| formula | symmetry | theory | result |
|---|---|---|---|
| NiMg2H4 | I-42m, tetragonal | r²SCAN | maximum zone-center phonon frequency without the nonanalytic correction 1746 cm⁻¹; minimum optical vibrational frequency 158 cm⁻¹; frequency of H vibrating in phase with its periodic images 1195 cm⁻¹ |
| KSnCl3 | P21/m | r2SCAN+rVV10 | maximum zone-center phonon frequency without the nonanalytic correction 295 cm⁻¹; frequency of the most intense Raman mode in the 120–400 cm⁻¹ range 183 cm⁻¹; absolute Raman efficiency of the dominant line in the 120–400 cm⁻¹ window 1963.3 10⁻⁹ per cm and steradian; combined scattering efficiency of all Raman peaks from 120 to 400 cm⁻¹ (longitudinal optical phonons omitted) 2390.8 10⁻⁹ per cm and steradian; integrated intensity of the strongest Raman peak between 120 and 400 cm⁻¹ relative to the whole spectrum 68 % |
| CuInTiO4 | R3m | r²SCAN | maximum zone-center phonon frequency without the nonanalytic correction 966 cm⁻¹ |
| WIn2N4 | Fd-3m, cubic | r²SCAN | maximum zone-center phonon frequency without the nonanalytic correction 903 cm⁻¹; frequency ω of the phonon with the highest infrared intensity 620 cm⁻¹; strength of the most intense infrared absorption line normalised to the summed strength of all lines 78 %; maximum IR mode intensity 9651 km/mol per formula unit; total IR intensity per unit volume 136.99 km/mol per Å³ |